First-principles data

compound, symmetry, system, functional, remark, result, experiment
PdCo3Si4, R3, -, MACE-MPA-0 (machine-learned potential), -, lowest q = 0 optical phonon frequency ν_opt (minus sign if imaginary) 122.7 cm^-1, -
Hf2Zr2GeO10, R-3m, -, r²SCAN, -, hole effective mass (harmonic mean over directions) 1.406 m_e, -
ZrTiN2, P-6m2, -, GGA-PBEsol, -, lowest q = 0 optical phonon frequency ν_opt (minus sign if imaginary) 212.0 cm^-1, -
NaBaTiBiO6, F-43m, +2% uniaxial strain along [001], GGA-PBE, -, volume per atom 13.9 A^3/atom, -
L12 trinickel aluminide, -, +0.8% uniaxial strain along [001], MACE-MPA-0 (machine-learned potential), -, "elastic strain energy 0.203 meV per atom; σ (uniaxial, tension positive) 0.742 GPa", -
TiMoCN, R3m, -, SevenNet-0 (machine-learned potential), -, Hill shear modulus 58.49 GPa; E_Hill 163.2 GPa; elastic constant C11 346.8 GPa; elastic constant C12 251.6 GPa; elastic constant C13 211.8 GPa; elastic constant C33 311.1 GPa, -
HgZnS2, P3m1, -, Stillinger-Weber (force field), without LO-TO splitting, highest optical phonon frequency at Γ 450 cm^-1, -
InPb, Pm-3m, -, PET-OMAD-S (machine-learned potential), without LO-TO splitting, highest optical phonon frequency at Γ 79 cm^-1, -
SrRu2TiO6, P4/mmm, -, r²SCAN, -, magnetization M 0.40 μB/atom, -
In3GaSe4, I422, -2.4% biaxial strain in the (110) plane, PET-MAD-S 1.6 (machine-learned potential), -, volume per atom 26.4 A^3/atom, -
BaCu2SnSe4 (barium copper tin selenide), Ama2, -1% biaxial strain in the (001) plane, HSEsol, -, calculated energy gap 1.36 eV, "unstrained BaCu2SnSe4 (orthorhombic, Ama2): band gap 1.72 eV"
WMoNi6, P-6m2, -, EAM (force field), without LO-TO splitting, highest optical phonon frequency at Γ 294 cm^-1, -
ScCu2InO4, C2/m, -, GGA-PBEsol, -, smallest first-neighbour distance of indium 2.166 angstrom; maximum distance from In to its first-shell neighbors 2.193 angstrom, -
Y3In2Al3N8, Cm, -2.4% biaxial strain in the (001) plane, GGA-PBEsol, -, hole effective mass (harmonic mean over directions) 0.672 m_e; elastic strain energy 16.95 meV per atom; avg. in-plane stress (+ = tension) -9.623 GPa, -
Sc2GeSb2S7, P-3m1, -, rev-vdW-DF2, -, ρ_calc 3.901 g/cc; mean nearest-neighbor separation 2.634 angstrom; cell parameter a 3.807 angstrom; unit-cell parameter c 21.38 angstrom; average distance from the S site to its first coordination shell 2.700 angstrom, -
SrHfCo2Ga10, Pmmm, -, GGA-PBE, -, E_form -0.30 eV atom⁻¹, -
2H-elemental silicon, -, -, GGA-PBE, -, calculated min. direct gap 1.045 eV, "Si (Fd-3m): smallest direct gap 3.5 eV (single crystal, approximate)"
RbYHf2O6, P4/mmm, -, HSE06@PBE, -, calculated min. direct gap 5.174 eV, -
Sc5Al3N8, R-3m, -, GGA-PBEsol, -, hole effective mass (harmonic mean over directions) 0.453 m_e, -
Cu3Rh, R-3m, on the lattice of Ru3Rh, GGA-PBE, -, "mean nearest-neighbor separation 2.675 angstrom; ⟨dNN⟩ (Cu site, 12-fold coordination) 2.692 angstrom", -
Ba2TiSnO6, P4/mmm, -1.5% biaxial strain in the (001) plane, HSE, -, calculated energy gap 3.74 eV, -
HfNbO4, P-4m2, -, GGA-PBEsol, -, density of electronic states g(E) within roughly 0.2 eV on either side of the Fermi level 0.649 states/eV per atom; Hill shear modulus 70.70 GPa; E_Hill 190.9 GPa; elastic constant C11 427.2 GPa; elastic constant C12 233.3 GPa; elastic constant C13 80.59 GPa, -
SnS (stannous sulfide), -, "free-standing 2D crystal, +3.2% uniaxial strain along a shortest lattice vector, other dimensions held", PET-OMat-S (machine-learned potential), -, elastic strain energy 5.055 meV per atom; 2D uniaxial stress σ (positive in tension) 1.130 N/m, -
Ge2Si3, Cm, -, GGA-PBEsol, -, smallest first-neighbour distance of silicon 2.348 angstrom; maximum distance from Si to its first-shell neighbors 2.416 angstrom, -